Calculated properties

r²SCAN run on In2GaAs2Sb (Cm), +1.6% biaxial strain in the (100) plane finished: lattice parameter a = 14.27 angstrom, b = 4.381 angstrom, unit-cell parameter c = 6.215 angstrom, ρ_calc = 5.410 g/cc, mean nearest-neighbor separation = 2.581 angstrom, minimum first-shell coordination distance d_min of As = 2.467 angstrom
rigid-ion Morse (force field) run on SnTiSr₂O₆ (#99), +1.5% biaxial strain in the (001) plane (remark: doubtful) finished: atomic volume = 13.0 Å^3/atom
GGA-PBE run on Cu₂Co (#225) finished: magnetic moment = 0.58 μB/atom
DFT-LDA run on Y2Sc2InN5 (R3m), -4.5% biaxial strain in the (11-20) plane finished: directional harmonic mean hole mass ⟨1/mh*⟩⁻¹ = 0.744 m_e
r²SCAN run on ordered Sn₀.₅Si₀.₁₂₅Ge₀.₃₇₅ (#156), -1.5% biaxial strain in the (0001) plane finished: energy relative to the unstrained structure = 5.724 meV atom⁻¹, direction-averaged in-plane stress σip (positive for tension) = -2.199 GPa
PBE+D3 run on matlockite-type BaFI (#129), -0.8% uniaxial strain along [100] finished: electron effective mass = 0.46 m_e
GGA-PBEsol run on NiCoRu (#11) finished: atomic volume = 11.4 Å^3/atom
r²SCAN run on Mo₄Zr₈CN₃ (#164), at 16 GPa finished: electronic density of states near the Fermi level (within about 0.4 eV) = 0.814 states/eV per atom